With WC, we obtain for the point defect V_La× (site 2 of 2) in In₄La₃Mg₂ (C2/m, #12) (36-atom supercell) a density of electronic states g(E) within roughly 0.4 eV on either side of the Fermi level of 0.709 states/eV per atom. With PBEsol+DMFT, we obtain for Co₄Zn₄Pt (Cm, #8) a largest paramagnetic-state d-shell local moment at long times of 0.811 μB, a largest instantaneous d-shell magnetic moment of 1.553 μB and a quasi-particle mass in units of the bare band mass of 2.415. Calculations on the point defect Nb_W (next to 6 Te) in ordered WVS₂.₅Te₁.₅ (P3m1, #156) (substituted fraction x = 1/6) with mBEEF yield a density of electronic states g(E) within roughly 0.4 eV on either side of the Fermi level of 0.329 states/eV per atom, a near-EF spin polarization of 9.66 %, a net spin magnetic moment per cell of 6.019 μB and a largest local spin magnetic moment μ_spin of 1.286 μB. With HSE06, we obtain for Ir₆CrTi (P6̄m2, #187) a density of electronic states g(E) within roughly 0.4 eV on either side of the Fermi level of 0.390 states/eV per atom. With PET-OMat-S (machine-learned potential), we obtain for the point defect V_Se× (site 3 of 4) in PtZrSe₂Te₂ (P3m1, #156) (vs. pure elements, 36 atoms/cell) (remark: doubtful: it includes the strain energy of another functional's geometry) a defect formation energy of 2.70 eV. Calculations on the point defect Oᵢ× in AuPt₈ (I4/mmm, #139) (27-atom host supercell, Pt-rich regime) with PBEsol yield a defect formation energy of 2.33 eV. Calculations on the point defect Ni_Al× in AlNi₄U (F4̄3m, #216) (vs. pure elements, 24 atoms/cell) with HSE06 (remark: doubtful: it includes the strain energy of another functional's geometry) yield a defect formation energy of 0.29 eV. Calculations on La₂AsSe (P4/mmm, #123) with HISS yield a computed energy gap of 0.00 eV.